First-principles data

BaMgPH (space group P3m1) | HSE06 | energy of formation -0.90 eV/atom